[PBE] Li5Mn7Ge4 (P-43m): magnetic moment per atom = 0.12 μ_B/atom
[r2SCAN+U] Li2CrO3 (P2/c): magnetic moment per atom = 0.00 μ_B/atom